amorphous InGaZnO4 (cooled at 3 K/ps), In atom (neighbours O at 2.05, 2.09, 2.12, 2.21, 2.40 and 2.42 Å; nearest metal Zn at 3.12 Å; 3.22 Å from the defect) at interstitial H (charge 0; as H on metal; nearest metals Zn at 1.8 Å, Ga at 2.2 Å, Zn at 2.4 Å, Zn at 2.6 Å and Ga at 2.7 Å) by HSE06 on r2SCAN geometries (remark: a learned potential made the glass; this method's Ga and In couplings were 30 to 70% too small in two measured radicals; the isotropic part lacks core polarization; this form is never the stable one in HSE06) → ¹¹⁵In isotropic hyperfine coupling constant -26.0 MHz, weakest principal hyperfine coupling to the indium-115 nucleus -25.2 MHz, middle eigenvalue of the In-115 hyperfine matrix (ordered by magnitude) -25.6 MHz, principal ¹¹⁵In hyperfine coupling constant of greatest magnitude -27.3 MHz
amorphous oxide of Ga and Zn in the atomic ratio 1:5, Zn atom (bonded to 4 O at 1.90 to 2.01 Å) (the lower in coupling of 2 such), no defects, quench #2 by r2SCAN with semicore states (remark: such values missed their lab check; a learned potential made the glass) → C_Q (e²qQ/h) of ⁶⁷Zn -18.6 MHz
C-doped t-HfO$_2$ (P42/nmc, 3.12% C on cation sites), stress-free, Hf$_{31}$CO$_{64}$ SQS supercell, one configuration by r2SCAN (remark: not checked against measurements; the tetragonal cell is distorted, and is tetragonal only on average) → ⟨ε$_∞$⟩ 4.62
reaction Ru(PhEt)* → Ru(cyclo[C(CH2CH2)CHCHCHCHCH])* + H* on Ru(10-15), PhEt: ethylbenzene by optB88-vdW//rev-vdW-DF2 (remark: this method puts whole depositions too far uphill) → energy change of the surface reaction, each species adsorbed on its own -0.35 eV